Calculated properties

| Crystal | Space group | Functional | Atomic volume [Å³ per atom] |
|---|---|---|---|
| AlCo2Na3O6 | C2/m | r2SCAN meta-GGA | 9 |
| Cs2CrP2 | Cmcm | r2SCAN+rVV10 | 32 |